Computed values

## Al2BP2As [P3m1], (10-10) biaxial strain, ε = -0.5%
HSEsol results
calculated smallest direct gap: 2.017 eV